Compound & Space group & Theory & Result \\
\hline
Cs2LiAlCl6 & P-3m1, #164 & HSE06, on the structure from r2SCAN+rVV10, of the electrons alone, at long wavelengths & birefringence in HSE06 0.002; refractive index in HSE06 1.656 \\
olivine cadmium orthogermanate & - & HSE06 & calculated least direct gap 2.84 eV \\
Ga4TiO8 & C2/m, #12 & HSE06 & calculated least direct gap 4.32 eV; density 5.21 g/cm³; energy above competing phases 2 meV/atom \\
Y2MnFeO6 & P2_1/c, #14 & Boltzmann equation in r2SCAN & share of the lattice thermal conductivity that is tunnelling between modes in r2SCAN at 300 K 16.38 %; mean width of the phonons, as a share of their frequency, in r2SCAN at 300 K 3.1 % \\
La4GeS3 & I4/mmm, #139 & r²SCAN & resistivity at 300 K of a square wire 8 nm wide in r2SCAN, with any correction for spin-orbit coupling 44.4 μΩ cm; Drude lifetime of the electrons at 300 K in r2SCAN, with any correction for spin-orbit coupling 13.4 fs; phonon-limited resistivity at 77 K by Ziman's formula in r2SCAN, with any correction for spin-orbit coupling 3.96 μΩ cm; plasma energy in r2SCAN, with any correction for spin-orbit coupling 3.84 eV; rise of the phonon-limited resistivity with temperature at 300 K in r2SCAN, with any correction for spin-orbit coupling 0.360 % per K; ratio of the highest to the lowest resistivity by direction 1.19 \\
Sc7Au2Te2 & Imm2, #44 & HSE06 & free path beyond which half of the heat is carried at 300 K by the Boltzmann equation in HSE06 40.8 nm; share of the heat-carrying phonons' scattering that is by four-phonon collisions at 300 K by the Boltzmann equation in HSE06 6.6 % \\
SrZn2O3 & Cmc2_1, #36 & r²SCAN & density 5.19 g/cm³; energy above competing phases 22 meV/atom; cohesive energy 4.26 eV/atom \\
Sb4Se3 & Pnma & HSE06+D3 & energy of formation -0.08 eV per atom \\
KSrVO4 & Pnma & HSE06 & calculated band gap 5.52 eV \\
FeCo3B4 & Pm & r2SCAN+DMFT at 600 K with a fixed double counting & resistivity's change with a tenth of the assumed scattering rate 56 % \\
KAlSb4 & Pnma, #62 & r²SCAN & volume 33.8 Å³ per atom \\
Pd3Se2 & R32, #155 & PBEsol & resistivity at 300 K 22.5 μΩ cm \\